We ran r2SCAN+rVV10 on a film of Fd-3m Mg2GeO4 (111) on P63mc ZnO (11-20) and found that its work of separation is 1.95 J/m², its shortest distance across is 1.89 Å and its interface dipole is 1.70 eV. We ran r2SCAN+rVV10 on a film of Fm-3m ThSe (100) on P4/nmm BaHfN2 (001) and found that its shortest distance across is 2.51 Å and its interface dipole is 2.46 eV.